Au solute at the Σ19 (116)/[1-10] symmetrical tilt grain boundary of bcc Mo, A = 0.61 nm² per solute | r²SCAN (remark: this method missed its lab check) | lowest segregation energy, referenced to a substitutional site in bulk Mo (negative values favour segregation): -1.36 eV